First-principles data

Task: estimate the PBEsol on r²SCAN+rVV10 geometries result for SrTiO3 (perovskite, 8 f.u. cell, 4 Ba in place of Sr) (one quasi-random cell, (111) film clamped to the lattice of SrRuO3, space group Cc, pseudocubic axes a ≤ b ≤ c) (remark: not checked against measurements; for one orientation of the dopants).
Answer: avg. Sr Born effective charge (BEC, aa component) 2.59 e, mean Born charge of strontium in the b direction 2.59 e, avg. Sr Born effective charge (BEC, cc component) 2.58 e, avg. Ba Born effective charge (BEC, aa component) 2.77 e, mean Born charge of barium in the b direction 2.77 e and avg. Ba Born effective charge (BEC, cc component) 2.79 e